Calculated properties

Si: the Si(001) surface with 1 Br, 1 Cl, 1 Si and 1 H added, structure d3ad27
functional: DFT-r2SCAN
total energy change from the initial state: -0.86 eV